According to HSE06, rhombohedral Ca5Sb2Te2 (space group R-3m) has an enthalpy of formation of -1.39 eV/atom.